half-Heusler ScPdBi (F-43m); r2SCAN meta-GGA; G-modulus: 41 GPa; Young's modulus: 108 GPa
RuAl₂ (Fddd); r2SCAN meta-GGA; G-modulus: 115 GPa; Young's modulus: 286 GPa